compound  symmetry  system  theory  remark  substitutional energy [eV]
triclinic In2Al4AsSb5  P1  magnesium dopant on an indium site (Mg_In) (next to 1 As and 3 Sb), on 1 of 4 sublattice sites  GAM  doubtful: it includes the strain energy of another functional's geometry  0.5
hexagonal Au7Cu2  P-62m  mercury dopant on a gold site (Hg_Au) (12-fold site), on 1 of 21 sublattice sites  PBEsol  -  0.1